Simulation summary

Mo2RhCo (P4/mmm) by HSEsol -> density of states within about 0.2 eV of the Fermi level 0.397 states/eV per atom, mean Fermi velocity 8.528 10⁵ m/s
BaCaSn2O6 (P4/mmm) by DFT (r2SCAN) -> density 6.251 g/cm³, mean distance to the nearest neighbour 2.204 Å, lattice constant a 5.774 Å, lattice constant c 4.070 Å, mean distance from the Sn site to its 6 nearest neighbours 2.040 Å
Pt5NiSnSi2 (I-4m2) by PET-OMat-S (machine-learned potential) -> formation energy -0.57 eV per atom
wurtzite CdO (P63mc), +1% uniaxial strain along [11-20] by PET-OMat-S (machine-learned potential) -> energy relative to the unstrained cell 0.313 meV/atom, uniaxial stress, positive in tension 0.567 GPa
MgPb3S3Se (R3m) by DFT (PBEsol) -> volume 24.3 Å³ per atom
SnV3S5Te3 (P3m1) by rev-vdW-DF2 -> density of states within about 0.4 eV of the Fermi level 0.610 states/eV per atom, spin polarisation near the Fermi level -17.49 %, largest spin moment on one atom 0.711 μB
UO2Br (Cmcm), +2.4% uniaxial strain along [100], other dimensions held by HSE06+D3(BJ) -> largest spin moment on one atom 0.864 μB, energy relative to the unstrained cell 14.04 meV/atom, uniaxial stress, positive in tension 9.058 GPa
V6NiP (P3) by DFT (PBEsol) -> bulk modulus 220 GPa